Simulation summary

three-coordinate F in the HfO$_{2}$ layer of a HfO$_{2}$ (2 nm)/SiO$_{2}$ (1.07 nm) gate stack with an interface dipole of +0.4 V was studied in HSE06 trap levels in multiphonon rate equations with Poisson's equation, where its log10 of the threshold voltage shift in mV equals -0.923.